First-principles data

## Rh4Cu3 in I4/mmm
DFT (r2SCAN) results
reflectivity for light of wavelength 450 nm: 69 %
reflectivity for light of wavelength 550 nm: 73 %
reflectivity for light of wavelength 633 nm: 74 %
reflectivity for light of wavelength 650 nm: 74 %

## Mg$_3$InGa$_8$ in P3m1
DFT (r2SCAN) results
reflectivity for light of wavelength 450 nm: 88 %
reflectivity for light of wavelength 550 nm: 87 %
reflectivity for light of wavelength 633 nm: 85 %
reflectivity for light of wavelength 650 nm: 85 %

## Au$_8$Si in I4/mmm
DFT (r2SCAN) results
reflectivity for light of wavelength 450 nm: 51 %
reflectivity for light of wavelength 550 nm: 63 %
reflectivity for light of wavelength 633 nm: 77 %
reflectivity for light of wavelength 650 nm: 79 %

## Ca3Ni3Si2 in Pnma
DFT (r2SCAN) results
reflectivity for light of wavelength 450 nm: 42 %
reflectivity for light of wavelength 550 nm: 53 %
reflectivity for light of wavelength 633 nm: 59 %
reflectivity for light of wavelength 650 nm: 59 %

## Ba2YCu3O7 in Pmmm
DFT (r2SCAN) results
reflectivity for light of wavelength 450 nm: 18 %
reflectivity for light of wavelength 550 nm: 18 %
reflectivity for light of wavelength 633 nm: 23 %
reflectivity for light of wavelength 650 nm: 25 %

## Ba$_3$Au$_3$Zn$_2$ in Cmcm
DFT (r2SCAN) results
reflectivity for light of wavelength 450 nm: 53 %
reflectivity for light of wavelength 550 nm: 60 %
reflectivity for light of wavelength 633 nm: 62 %
reflectivity for light of wavelength 650 nm: 62 %

## Ta$_4$AlGe in P4/mcc
DFT (r2SCAN) results
reflectivity for light of wavelength 450 nm: 51 %
reflectivity for light of wavelength 550 nm: 53 %
reflectivity for light of wavelength 633 nm: 52 %
reflectivity for light of wavelength 650 nm: 52 %

## ScPdZn$_2$ in Fm-3m
DFT (r2SCAN) results
reflectivity for light of wavelength 450 nm: 36 %
reflectivity for light of wavelength 550 nm: 50 %
reflectivity for light of wavelength 633 nm: 63 %
reflectivity for light of wavelength 650 nm: 62 %

## Y$_2$CSb in P6$_3$/mmc
DFT (r2SCAN) results
reflectivity for light of wavelength 450 nm: 47 %
reflectivity for light of wavelength 550 nm: 52 %
reflectivity for light of wavelength 633 nm: 48 %
reflectivity for light of wavelength 650 nm: 49 %

## Y$_2$Sc$_3$S$_7$ in C2/m
DFT (r2SCAN) results
reflectivity for light of wavelength 450 nm: 25 %
reflectivity for light of wavelength 550 nm: 20 %
reflectivity for light of wavelength 633 nm: 16 %
reflectivity for light of wavelength 650 nm: 15 %

## Sc$_5$IrZn$_4$ in P4/mmm
DFT (r2SCAN) results
reflectivity for light of wavelength 450 nm: 43 %
reflectivity for light of wavelength 550 nm: 46 %
reflectivity for light of wavelength 633 nm: 50 %
reflectivity for light of wavelength 650 nm: 52 %

## Y$_6$Ni$_2$Zn in Immm
DFT (r2SCAN) results
reflectivity for light of wavelength 450 nm: 52 %
reflectivity for light of wavelength 550 nm: 54 %
reflectivity for light of wavelength 633 nm: 57 %
reflectivity for light of wavelength 650 nm: 57 %

## Cu$_2$AgZn$_6$ in C2/m
DFT (r2SCAN) results
reflectivity for light of wavelength 450 nm: 68 %
reflectivity for light of wavelength 550 nm: 67 %
reflectivity for light of wavelength 633 nm: 65 %
reflectivity for light of wavelength 650 nm: 65 %

## TaNiS$_5$ in Cmcm
r2SCAN+rVV10 results
reflectivity for light of wavelength 450 nm: 38 %
reflectivity for light of wavelength 550 nm: 48 %
reflectivity for light of wavelength 633 nm: 46 %
reflectivity for light of wavelength 650 nm: 45 %

## Ca$_2$Cu$_4$GeSi in P-3m1
DFT (r2SCAN) results
reflectivity for light of wavelength 450 nm: 40 %
reflectivity for light of wavelength 550 nm: 51 %
reflectivity for light of wavelength 633 nm: 61 %
reflectivity for light of wavelength 650 nm: 63 %

## Ba$_2$RhCu$_3$Sb$_4$ in P-4m2
DFT (r2SCAN) results
reflectivity for light of wavelength 450 nm: 42 %
reflectivity for light of wavelength 550 nm: 38 %
reflectivity for light of wavelength 633 nm: 47 %
reflectivity for light of wavelength 650 nm: 50 %

## La8PdSn2 in C2/m
DFT (r2SCAN) results
reflectivity for light of wavelength 450 nm: 53 %
reflectivity for light of wavelength 550 nm: 56 %
reflectivity for light of wavelength 633 nm: 57 %
reflectivity for light of wavelength 650 nm: 57 %

## Y$_2$B$_3$C in Pmm2
DFT (r2SCAN) results
reflectivity for light of wavelength 450 nm: 40 %
reflectivity for light of wavelength 550 nm: 37 %
reflectivity for light of wavelength 633 nm: 35 %
reflectivity for light of wavelength 650 nm: 34 %

## Ti5GaSb3 in P63/mcm
DFT (r2SCAN) results
reflectivity for light of wavelength 450 nm: 44 %
reflectivity for light of wavelength 550 nm: 47 %
reflectivity for light of wavelength 633 nm: 51 %
reflectivity for light of wavelength 650 nm: 52 %

## AgTaS$_3$ in Cmcm
DFT (r2SCAN) results
reflectivity for light of wavelength 450 nm: 38 %
reflectivity for light of wavelength 550 nm: 36 %
reflectivity for light of wavelength 633 nm: 35 %
reflectivity for light of wavelength 650 nm: 35 %

## Mn$_4$Ni$_2$GeSi in P-4m2
DFT (r2SCAN) results
reflectivity for light of wavelength 450 nm: 49 %
reflectivity for light of wavelength 550 nm: 48 %
reflectivity for light of wavelength 633 nm: 54 %
reflectivity for light of wavelength 650 nm: 55 %

## Mg$_2$Ag$_2$Au$_3$ in C2/m
DFT (r2SCAN) results
reflectivity for light of wavelength 450 nm: 64 %
reflectivity for light of wavelength 550 nm: 77 %
reflectivity for light of wavelength 633 nm: 84 %
reflectivity for light of wavelength 650 nm: 85 %

## Ba2PdPt3As4 in P-4m2
DFT (r2SCAN) results
reflectivity for light of wavelength 450 nm: 31 %
reflectivity for light of wavelength 550 nm: 42 %
reflectivity for light of wavelength 633 nm: 53 %
reflectivity for light of wavelength 650 nm: 55 %

## Ti$_8$Au$_2$C$_3$N$_3$ in P-3m1
DFT (r2SCAN) results
reflectivity for light of wavelength 450 nm: 45 %
reflectivity for light of wavelength 550 nm: 55 %
reflectivity for light of wavelength 633 nm: 54 %
reflectivity for light of wavelength 650 nm: 54 %

## MgRh4 in I4/m
DFT (r2SCAN) results
reflectivity for light of wavelength 450 nm: 71 %
reflectivity for light of wavelength 550 nm: 73 %
reflectivity for light of wavelength 633 nm: 74 %
reflectivity for light of wavelength 650 nm: 74 %

## Ag$_5$Au$_4$Zn$_4$ in I4/m
DFT (r2SCAN) results
reflectivity for light of wavelength 450 nm: 65 %
reflectivity for light of wavelength 550 nm: 75 %
reflectivity for light of wavelength 633 nm: 83 %
reflectivity for light of wavelength 650 nm: 85 %

## Ba$_2$Rh$_3$ in Cmce
DFT (r2SCAN) results
reflectivity for light of wavelength 450 nm: 50 %
reflectivity for light of wavelength 550 nm: 53 %
reflectivity for light of wavelength 633 nm: 56 %
reflectivity for light of wavelength 650 nm: 57 %

## BaPa$_4$O$_{10}$ in I4/mmm
DFT (r2SCAN) results
reflectivity for light of wavelength 450 nm: 14 %
reflectivity for light of wavelength 550 nm: 10 %
reflectivity for light of wavelength 633 nm: 10 %
reflectivity for light of wavelength 650 nm: 10 %

## Ag$_3$Au$_4$Ge in I4/mmm
DFT (r2SCAN) results
reflectivity for light of wavelength 450 nm: 63 %
reflectivity for light of wavelength 550 nm: 69 %
reflectivity for light of wavelength 633 nm: 71 %
reflectivity for light of wavelength 650 nm: 72 %

## BaAgSi$_2$ in Cmcm
DFT (r2SCAN) results
reflectivity for light of wavelength 450 nm: 42 %
reflectivity for light of wavelength 550 nm: 41 %
reflectivity for light of wavelength 633 nm: 44 %
reflectivity for light of wavelength 650 nm: 44 %

## Ba$_6$In$_2$NF in Fm-3m
r2SCAN+rVV10 results
reflectivity for light of wavelength 450 nm: 35 %
reflectivity for light of wavelength 550 nm: 38 %
reflectivity for light of wavelength 633 nm: 38 %
reflectivity for light of wavelength 650 nm: 39 %

## BaLa$_2$Mn$_2$O$_7$ in I4/mmm
r2SCAN+U results
reflectivity for light of wavelength 450 nm: 9 %
reflectivity for light of wavelength 550 nm: 9 %
reflectivity for light of wavelength 633 nm: 15 %
reflectivity for light of wavelength 650 nm: 16 %